cubic gold [Fm-3m, no. 225], iron on the gold sublattice at the γus configuration for (111) slip by 1/6[11-2] / PBEsol on r²SCAN geometries (remark: not checked against measurements) / segregation energy at the site closest to the fault plane (negative = bound): 0.083 eV / minimum segregation energy among sites near the fault, negative if attractive: 0.004 eV
hexagonal elemental ruthenium [P63/mmc, no. 194], substitutional Pt solute on the Ru site at a coherent (10-11) twin boundary / PBEsol on r²SCAN geometries (remark: not checked against measurements; the reference site may not be converged) / segregation energy E_seg at the fault-plane site with the smaller atomic volume, negative if segregation is favourable: -0.017 eV / minimum segregation energy among sites near the fault, negative if attractive: -0.047 eV
cubic boron monoarsenide [F-43m, no. 216], substitutional C solute on the As site at a coherent (111) twin boundary, ortho-twin, in the -1 charge state / HSE06 on r²SCAN geometries (VASP) (remark: not checked against measurements; uncertain by about 0.005 eV from the potential step across the fault) / dopant segregation energy at the site closest to the fault plane, taken from the side of the polar fault with the lower dopant energy, negative values meaning segregation is favored: 0.098 eV / minimum segregation energy over sites near the planar fault, for the side of the polar fault on which the defect has the lower energy, negative if bound to the fault: 0.013 eV
cubic scandium trialuminide [Pm-3m, no. 221], substitutional Ni solute on the Al site at a coherent (111) twin boundary, reflection twin / RPBE on rescaled r²SCAN geometries (VASP) (remark: not checked against measurements) / segregation energy at the site closest to the fault plane (negative = bound): -0.141 eV
NiSi(111) slab with one Sc atom substituted at the Ni site 0.3 Å below its Ni/Si-terminated surface, unit cell with b < a < c, Sc leaves the site during geometry optimization / RPBE on rescaled rev-vdW-DF2 geometries (remark: the same calculation in rev-vdW-DF2 missed its lab check on pure metals; a host atom moved far off its site; reference state: metastable, as a structure with a displaced host atom lies lower) / E_segr from a like site at 4.0 Å depth to this site (negative if exothermic): -1.96 eV
C substituting for one Ti atom in the first layer of the Ti(0001) surface, optimized geometry has C off its nominal site / BEEF-vdW on rescaled rev-vdW-DF2 geometries (remark: the same calculation in rev-vdW-DF2 missed its lab check on pure metals; magnetic, but relaxed without spin; reference state: metastable, as a structure with a displaced host atom lies over 1 eV lower) / E_segr from a like site at 4.5 Å depth to this site (negative if exothermic): -1.59 eV
GaN [F-43m], As on Ga's site at the intrinsic stacking fault on (111), charge 0 / PBEsol on r²SCAN geometries (remark: not checked against measurements; a lower structure may be missing) / E_seg at the near-fault site favoured by r2SCAN but not by this method, negative for binding: -0.049 eV
Ti5Si3(0001) slab with one S atom substituted at the Si site 2.6 Å below its Si/Ti-terminated surface / rev-vdW-DF2 (remark: this method missed its lab check on pure metals; reference state: not fully relaxed) / E_segr from a like site at 5.1 Å depth to this site (negative if exothermic): -0.02 eV
hexagonal rhenium [P63/mmc, no. 194], Mg substituting for Re at the I2 intrinsic stacking fault on (0001) / r²SCAN (remark: not checked against measurements) / segregation energy at the site closest to the fault plane (negative = bound): -0.239 eV
Pt [Fm-3m], Ru on Pt's site at the top of the slip by 1/6[11-2] on (111) / r²SCAN (remark: not checked against measurements; this method probably overstates the magnetism) / segregation energy at the site closest to the fault plane (negative = bound): 0.013 eV / minimum segregation energy among sites near the fault, negative if attractive: -0.026 eV / change in fault energy per 1% of sites, estimated for a dilute random solid solution: -2.1 mJ/m²
Sc in place of one Si atom 0.6 Å below the Co/Si-terminated CoSi(100) surface / BEEF-vdW on rescaled rev-vdW-DF2 geometries (remark: the same calculation in rev-vdW-DF2 missed its lab check on pure metals) / E_segr from a like site at 4.4 Å depth to this site (negative if exothermic): -0.89 eV
ZrN [Fm-3m], F on N's site at the coherent twin boundary through the cations on (111) / r²SCAN (remark: not checked against measurements; the reference site may not be converged) / segregation energy at the site closest to the fault plane (negative = bound): 0.048 eV / minimum segregation energy among sites near the fault, negative if attractive: 0.018 eV / change in fault energy per 1% of sites, estimated for a dilute random solid solution: 5.4 mJ/m²
cubic aluminium [Fm-3m, no. 225], substitutional S solute on the Al site at a coherent (111) twin boundary / PBEsol on rescaled r²SCAN geometries (VASP) (remark: not checked against measurements; a lower structure may be missing) / segregation energy at the site closest to the fault plane (negative = bound): -0.165 eV
SiC [P63mc], O on Si's site at the triple Shockley stacking fault (5,3) on (0001), 4H polytype, Zhdanov numbers counted towards the Si face, charge 0 / HSE06 on r²SCAN geometries (VASP) (remark: not checked against measurements) / segregation energy E_seg from a hexagonal site in the bulk to the site nearest the stacking-fault plane (negative values indicate attraction): 0.000 eV / ΔE_seg = E(lowest-energy site near fault) − E(bulk hexagonal site): -0.007 eV
hexagonal cadmium(II) selenide [P63mc, no. 186], Ag substituting for Cd at the I2 intrinsic stacking fault on (0001), in the q = -1 charge state / HSE06 on r²SCAN geometries (VASP) (remark: not checked against measurements; uncertain by about 0.01 eV from the potential step across the fault) / dopant segregation energy at the site closest to the fault plane, taken from the side of the polar fault with the lower dopant energy, negative values meaning segregation is favored: 0.013 eV / minimum segregation energy over sites near the planar fault, for the side of the polar fault on which the defect has the lower energy, negative if bound to the fault: -0.003 eV
C [Fd-3m], B on C's site at the intrinsic stacking fault on (111), charge 0, with its carrier, as in a heavily doped crystal / PBEsol on rescaled r²SCAN geometries (VASP) (remark: not checked against measurements) / segregation energy at the site closest to the fault plane (negative = bound): -0.197 eV